Simulation summary

crystal, case, theory, remark, Mo Bader charge (ground state) [e], q_Bader(Mo) with the core hole (hole charge included) [e]
bare Mo(110), "surface Mo atom (bonded to 10 Mo, and to Br of the adsorbate; level with the adsorbate-free surface's top heavy atom; one of 3 alike) beside reacted HBr (split into Br (on Mo) and H (on Mo)), coverage 0.89 per nm²", r2SCAN on r2SCAN+rVV10 geometries, other products may be lower, 0.08, -0.34